First-principles data

Calculations on RuCo7 (space group P-6m2, No. 187) with HSE06 (remark: doubtful: the run may have ended in a false, metastable or unconverged electronic or spin state) yield a formation energy of -0.1 eV per atom.
Calculations on C20H17N3O3 (space group P1, No. 1) (at a pressure of 4 GPa) with HSE06+D3 yield a calculated band gap of 4.0 eV.
With rev-vdW-DF2, we obtain for KSbI4 (space group C2/m, No. 12) (+1.5% equibiaxial strain in (100)) an energy relative to the unstrained cell of 1.166 meV/atom and a mean in-plane stress, positive in tension of 0.293 GPa.
With PET-OMAD-S (machine-learned potential), we obtain for CuAl4Sb4Te (space group Cm) (remark: without LO-TO splitting) a highest zone-center phonon frequency of 323 cm⁻¹.
Calculations on Ga2AlP3 (space group Cm, No. 8) (+2% (010) biaxial strain, out-of-plane dimension fixed) with WC yield a mean electron effective mass of 0.28 electron masses.
With GGA-PBEsol, we obtain for Sr2Cu2ZrSe5 (space group C2/m, No. 12) (+1.5% uniaxial strain parallel to [010]) an energy relative to the unstrained cell of 1.482 meV/atom and a uniaxial stress, positive in tension of 1.453 GPa.
With GGA-PBEsol, we obtain for Cs3TaO4 (space group Imm2, No. 44) a volume of 26 Å³ per atom.
Calculations on Cu2CdPbS3Te (space group Cm, No. 8) with HSE06 yield a volume of 24 Å³ per atom.
With r²SCAN, we obtain for Ti3Ni4Ge4 (space group Immm, No. 71) (+0.5% equibiaxial strain in (001)) a longest distance from Ti to its first shell of neighbours of 2.791 Å and a strain normal to the (001) plane of -0.317 %.
Calculations on VWS3Se (space group P3m1) (at 4 GPa) with r2SCAN+D3(BJ) yield a lattice constant a of 3.168 Å, a lattice constant c of 23.57 Å, a density of 6.645 g/cm³, a mean distance to the nearest neighbour of 2.384 Å, a shortest distance from S to its first shell of neighbours of 2.338 Å and a longest distance from S to its first shell of neighbours of 2.390 Å.
With r²SCAN, we obtain for MgTiCdGa (space group Pmmm, No. 47) (-0.5% equibiaxial strain in (010)) a volume of 18 Å³ per atom.
With r²SCAN, we obtain for Ti8Pt (space group I4/mmm, No. 139) (cell parameters taken from Hf8Pt) a mean distance to the nearest neighbour of 2.942 Å and a mean distance from the Ti site to its 14 nearest neighbours of 3.218 Å.
Calculations on Sn2ZrSe5Te (space group P3m1, No. 156) with r²SCAN yield a calculated band gap of 0.0 eV.
With r²SCAN, we obtain for Pb2AlGaSn2H2 (space group P3m1, No. 156) a volume of 22 Å³ per atom.
Calculations on KCaSbCl6 (space group P312, No. 149) with PET-OMat-S (machine-learned potential) yield a formation energy of -1.8 eV per atom.
With rev-vdW-DF2, we obtain for TaPtTe5 (space group Cmcm, No. 63) (+3% equibiaxial strain in (010)) a volume of 29 Å³ per atom.